First-principles data

- Si dangling bond back-bonded to three Si atoms near the HfSiO4/Si(001) interface, 0.6 Å into the Si from interface 1, the upper (001) face of Si against HfSiO4, total charge 0, reaction: Si• + HF → Si-F + H: HISS (remark: one path at one site in one model; the released atom ends up bonded, not free; not checked against measurements) ΔE = E_final − E_initial 0.76 eV
- H/Ir(100) (fcc Ir) at 7.6 H atoms/nm² after random deposition and annealing, mean over 2 configurations, 118 Å² surface unit cell: PBEsol + Boltzmann transport (remark: the same calculation in r2SCAN missed its lab check) diffuse scattering fraction 1 - p (0 for specular scattering) 0.419, Δρ·d per surface, thick-film limit 3.08 μΩ cm nm
- interstitial O at the coincidence interface of NiAl(110) with Si-terminated 3C-SiC(111), 1 solute per 1.16 nm², 10:14 surface unit cell match, twist angle 10.9°, SiC strain 1.4% and -0.6%: DFT-r2SCAN (remark: not checked against measurements; an idealized interface, with no sites tried inside the SiC) lowest segregation energy relative to an interstitial site in bulk NiAl (negative = favored) -3.39 eV
- 4H-carborundum, (N_C–O_i) defect complex, 4H polytype, charge -1, Cs symmetry, atom: the defect's N, with 4 Si as neighbours: DFT-r2SCAN (remark: further local modes may be missing) maximum eigenvalue of the atom's 3×3 on-site Hessian block (all other atoms frozen) 31.1 eV/Å², second-largest eigenvalue of the single-atom Hessian (all other atoms frozen) 24.0 eV/Å², self-force constant along the softest principal axis with the rest of the lattice frozen 9.96 eV/Å²
- gaseous MgH2, name: magnesium dihydride: ωB97M-V//ωB97X-D3(BJ) energy change on geometry relaxation after vertical ionization of the neutral (cation breaks into loosely associated fragments) -2.43 eV
- InGaZnO4 in non-crystalline form, reaction Ga-O + H2 → Ga-H + H-O of one molecule with one Ga-O bond, at one 2.13 Å bond picked for a low transition state, with the attacked Ga bonded to 5 O, and the leaving O to 2 Zn, 1 In and 1 Ga at angles of 93°, 121° and 129° to the bond: PBE0-D3(BJ) on r2SCAN+rVV10 geometries (remark: the same calculation in r2SCAN+rVV10 missed its lab check on reaction energies; a learned potential made the glass; the search is unsure in glasses with a metal; reducing the cations instead may be far more favourable) reaction energy ΔE referenced to the isolated molecule and the bare glass, negative if favorable 0.68 eV
- zincblende SiGe, Si_i center, an ordered alloy, charge 0, C1 symmetry, local vibrational mode: the highest of 4: DFT-r2SCAN ω_harm 473 cm-1, ω_harm (64-site cell, 1 k-point) 483 cm-1, harmonic LVM frequency ω with ³⁰Si instead of ²⁸Si as the defect Si atom 465 cm-1
- zinc-blende InAs (F-43m), Na on In's site: DD-RSH-CAM (remark: this charge state isn't settled) shortest Na–As bond length, q = 0 2.73 Å, displacement of Na from the lattice site in charge state 0 0.73 Å, shortest Na–As bond length, q = -1 2.67 Å, displacement of Na from the lattice site in charge state -1 0.56 Å